{"compound": "reaction Ti(CH3CH(CH3)O)2* → Ti(CH3CH(CH3)O)(CH3C(CH3)O)* + H* on N/Ti-terminated TiN(100)", "method": "rev-vdW-DF2", "remark": "the barrier may be too low, as DFT didn't follow the whole path", "breaking C-H bond distance at the TS [Å]": 1.53, "magnitude of the imaginary vibrational wavenumber at the saddle point, slab kept rigid [cm^-1]": 913, "total net Bader charge of the adsorbed species in the TS geometry [e]": -0.24, "ZPE correction to Ea,fwd [eV]": -0.16}